Calculated properties

Formula; System; Theory; Remark; Result
conversion of [MoO(OH)3(H2O)] to [MoO(C4H4O6)(OH)(H2O)2] in water with uptake of C4H6O6 and release of H2O; ligand, in any protonation state: L-tartrate; PBE0-D3(BJ)/SMD//B3LYP-D4 with no outer waters; not checked against measurements, and ωB97M-V/SMD's mean absolute error on binding constants is 9.3 log units; decadic logarithm of Keq at 25 °C 3.7
the aqueous equilibrium [Zr(OH)4(H2O)2] + C5H9NO2 ⇌ [Zr(C5H8NO2)(OH)3(H2O)] + 2 H2O; ligand, in any protonation state: L-prolinate; ωB97M-V/SMD//B3LYP-D4 with 12 explicit outer waters; not checked against measurements, and ωB97M-V/SMD's mean absolute error on binding constants is 2.5 log units; "decadic logarithm of Keq at 25 °C 1.0; standard reaction Gibbs energy at 25 °C -5.7 kJ mol⁻¹"
the aqueous equilibrium [TaO(OH)3(H2O)2] + C6H9N3O2 ⇌ [TaO(C6H8N3O2)(OH)2] + 3 H2O; ligand, in any protonation state: L-histidinate; PBE0-D3(BJ)/SMD//B3LYP-D4 with 12 explicit outer waters; not checked against measurements, and ωB97M-V/SMD's mean absolute error on binding constants is 2.5 log units; decadic logarithm of Keq at 25 °C 2.2
the aqueous equilibrium [WO2(OH)2(H2O)2] + C2H4O2 ⇌ [WO2(C2H3O2)(OH)(H2O)2] + H2O; ligand, in any protonation state: acetate; PBE0-D3(BJ)/SMD//B3LYP-D4 with 12 explicit outer waters; not checked against measurements, and ωB97M-V/SMD's mean absolute error on binding constants is 2.5 log units; decadic logarithm of Keq at 25 °C 1.5
conversion of [CrO2(OH)2] to [CrO3(H3PO4)] in water with uptake of H3PO4 and release of H2O; ligand, in any protonation state: phosphate; DLPNO-CCSD(T)/CBS//B3LYP-D4 plus ωB97M-V/SMD solvation with no outer waters; "not checked against measurements, and ωB97M-V/SMD's mean absolute error on binding constants is 9.3 log units; a large T1 diagnostic"; decadic logarithm of Keq at 25 °C 3.1
[ReO3(OH)(H2O)](aq) + C2H2O4 ⇌ [ReO3(C2HO4)(H2O)2](aq); ligand, in any protonation state: oxalate; r²SCAN-D4/SMD//B3LYP-D4 with 12 explicit outer waters; "not checked against measurements, and ωB97M-V/SMD's mean absolute error on binding constants is 2.5 log units; a species may have a lower form"; decadic logarithm of Keq at 25 °C -1.5
[TiO(OH)4]²⁻(aq) + C6H6O(aq) ⇌ [TiO(C6H5O)(OH)3]²⁻(aq) + H2O; ligand, in any protonation state: phenolate; ωB97M-V/C-PCM//B3LYP-D4 with no outer waters; not checked against measurements, and ωB97M-V/SMD's mean absolute error on binding constants is 9.3 log units; decadic logarithm of Keq at 25 °C 3.9
[Ge(C2H4NO2)(OH)5]²⁻(aq) + C2H5NO2(aq) ⇌ [Ge(C2H4NO2)2(OH)4]²⁻(aq) + H2O; ligand, in any protonation state: glycinate; ωB97M-V/C-PCM//B3LYP-D4 with no outer waters; not checked against measurements, and ωB97M-V/SMD's mean absolute error on binding constants is 9.3 log units; decadic logarithm of Keq at 25 °C 5.0
ligand-exchange equilibrium [Ge(H3SiO4)(OH)4]⁻ + H4SiO4 ⇌ [Ge(H3SiO4)2(OH)3]⁻ + H2O in water; ligand, in any protonation state: silicate; ωB97M-V/SMD//B3LYP-D4 with no outer waters; not checked against measurements, and ωB97M-V/SMD's mean absolute error on binding constants is 9.3 log units; "decadic logarithm of Keq at 25 °C 0.8; standard reaction Gibbs energy at 25 °C -4.6 kJ mol⁻¹"
conversion of [Hf(OH)4(H2O)2] to [Hf(C6H5O)(OH)3(H2O)2] in water with uptake of C6H6O and release of H2O; ligand, in any protonation state: phenolate; ωB97M-V/SMD//B3LYP-D4 with 12 explicit outer waters; not checked against measurements, and ωB97M-V/SMD's mean absolute error on binding constants is 2.5 log units; "decadic logarithm of Keq at 25 °C 2.2; standard reaction Gibbs energy at 25 °C -12.4 kJ mol⁻¹"
aqueous equilibrium [Ge(OH)5]⁻ + C7H6O3 ⇌ [Ge(C7H4O3)(OH)3]⁻ + 2 H2O; ligand, in any protonation state: salicylate; ωB97M-V/C-PCM//B3LYP-D4 with no outer waters; not checked against measurements, and ωB97M-V/SMD's mean absolute error on binding constants is 9.3 log units; decadic logarithm of Keq at 25 °C 7.7
[Ru(OH)4(H2O)2](aq) + C3H4O4 ⇌ [RuO(C3H2O4)(H2O)3](aq) + 2 H2O; ligand, in any protonation state: malonate; r²SCAN-D4/SMD//B3LYP-D4 with 12 explicit outer waters; not checked against measurements, and ωB97M-V/SMD's mean absolute error on binding constants is 2.5 log units; decadic logarithm of Keq at 25 °C 4.7
the aqueous equilibrium [WO2(C2HO4)(C2H2O4)(OH)(H2O)] + C2H2O4 ⇌ [WO2(C2HO4)2(C2H2O4)(H2O)] + H2O; ligand, in any protonation state: oxalate; r²SCAN-D4/SMD//B3LYP-D4 with no outer waters; not checked against measurements, and ωB97M-V/SMD's mean absolute error on binding constants is 9.3 log units; decadic logarithm of Keq at 25 °C -4.7
ligand-exchange equilibrium [Sb(OH)6]⁻ + H3PO4 ⇌ [Sb(H2PO4)(OH)5]⁻ + H2O in water; ligand, in any protonation state: phosphate; DLPNO-CCSD(T)/CBS//B3LYP-D4 plus ωB97M-V/SMD solvation with no outer waters; not checked against measurements, and ωB97M-V/SMD's mean absolute error on binding constants is 9.3 log units; decadic logarithm of Keq at 25 °C 8.0
the aqueous equilibrium [Sb(OH)6]⁻ + C2H4O2 ⇌ [Sb(C2H3O2)(OH)5]⁻ + H2O; ligand, in any protonation state: acetate; ωB97M-V/C-PCM//B3LYP-D4 with no outer waters; not checked against measurements, and ωB97M-V/SMD's mean absolute error on binding constants is 9.3 log units; decadic logarithm of Keq at 25 °C 1.3
ligand-exchange equilibrium [Zr(OH)2(H2O)6]²⁺ + C9H7NO ⇌ [Zr(C9H6NO)(OH)(H2O)4]²⁺ + 3 H2O in water; ligand, in any protonation state: 8-hydroxyquinolinate; PBE0-D3(BJ)/SMD//B3LYP-D4 with 12 explicit outer waters; not checked against measurements, and ωB97M-V/SMD's mean absolute error on binding constants is 2.5 log units; decadic logarithm of Keq at 25 °C 9.8